Computed values

1. gaseous tris(dimethylamido)indium (In(NMe2)3), In atom (bonded to 3 N), in the isolated-molecule limit: r2SCAN+rVV10 bond length In-N 2.04 Å